formula & symmetry & theory & mean electron effective mass [m_e] \\
\hline
KLuCoO3 & Cmcm & r2SCAN+U & 3.40 \\